First-principles data

With HSE12s, we obtain for In2ZrF6 (C2/m) a calculated VBM–CBM gap of 3.84 eV.
With HSE06, we obtain for a (0 0 1) slab of Rh2WO6 (rhodium tungsten oxide) (#136) (d_slab = 13.5 Å) a calculated VBM–CBM gap of 0.69 eV.
With HSE06, we obtain for a thin (101)-oriented layer of intermetallic Ti2Pd (t ≈ 12 Å, outermost Ti atoms replaced with Hf) a calculated VBM–CBM gap of 0.00 eV.
Calculations on Li4BaBi2 (R-3m) with SCAN+rVV10 yield a calculated VBM–CBM gap of 0.61 eV.
Calculations on intermetallic Zr3Ga5 (#63) with r2SCAN yield a calculated VBM–CBM gap of 0.00 eV.
Calculations on TlCdCrCl6 (thallium cadmium chromium chloride) (#149) with PBEsol+DMFT yield a calculated VBM–CBM gap of 2.28 eV.
With HSE06, we obtain for an intermetallic Ru4Rh(0001) slab (#164) (d_slab = 21.3 Å) a calculated VBM–CBM gap of 0.00 eV.
With r2SCAN, we obtain for a (11-20) slab of SrAl2As2 (strontium aluminum arsenide) (#194) (d_slab = 4.0 Å) a calculated VBM–CBM gap of 0.85 eV.
Calculations on a PdNi3GeSi(11-20) slab (#156) (d_slab = 7.9 Å) with r2SCAN yield a calculated VBM–CBM gap of 0.00 eV.
Calculations on GaB4As3PSb (#1) with HSE06 yield a calculated VBM–CBM gap of 1.53 eV.
With PBEsol, we obtain for the (100) surface of WSi2C3 (I-4m2) (6.2 Å film) a calculated VBM–CBM gap of 0.00 eV.
Calculations on an intermetallic Pt7Au2(0001) slab (#162) (d_slab = 13.7 Å) with HSE06 yield a calculated VBM–CBM gap of 0.00 eV.